Fe5Ga (space group Cmmm), (100) slab, 7.8 Å thick film by HSE12 => calculated energy band gap 0.00 eV
Cd2Zn4STe5 (space group Cm) by revPBE0 => calculated energy band gap 2.38 eV
EuCoGe3 (space group I4mm), (100) slab, 6.4 Å thick film by HSE06 hybrid DFT => calculated energy band gap 0.00 eV
VPdS2 (space group P-6m2), (11-20) slab, 4.6 Å thick film by r2SCAN meta-GGA => calculated energy band gap 0.00 eV
Rb2CdCl2Br2 (space group I4/mmm) by GGA-PBEsol => calculated energy band gap 2.84 eV
Ni3AsS (space group Pmc21), (110) slab, 9.5 Å thick film by HSE06 hybrid DFT => calculated energy band gap 0.00 eV
La2AgF8 (space group C2/m), (010) slab, 16.9 Å thick film by WC => calculated energy band gap 0.00 eV
BaY2Ag3 (space group P4/mmm), (110) slab, 10.5 Å thick film by HSE06 hybrid DFT => calculated energy band gap 0.00 eV